compound  system  functional  remark  Ga 2p core-level shift (CLS) from the mean Ga binding energy in the pristine film [eV]
InGaZnO₄ (amorphous, low density, 4.75 g/cm³)  Ga atom (neighbours O at 1.85, 1.90, 2.03 and 2.18 Å; H at 1.55 Å; nearest metal In at 2.87 Å; 1.55 Å from the defect) at interstitial H (charge -1; as H on metal; nearest metals Ga at 1.6 Å, In at 2.6 Å, Zn at 2.7 Å, In at 3.4 Å and Ga at 3.6 Å)  HSE06 ΔSCF on r²SCAN geometries  not checked against measurements; a learned potential made the glass; usually not the lowest form at this charge; without the cell's charged background, about 0.2 eV higher per unit of positive charge  -0.06